## h-boron nitride, N on the B site neighboring H at an interstitial site, in the -2 charge state with spin 1/2, roughly C1 point symmetry, at the measured lattice
DD-PBE0 on HSE06 geometries results
combined contribution of all boron atoms to the net spin magnetisation: 0.04 electrons
combined contribution of all hydrogen atoms to the net spin magnetisation: 0.02 electrons
combined contribution of all nitrogen atoms to the net spin magnetisation: 0.94 electrons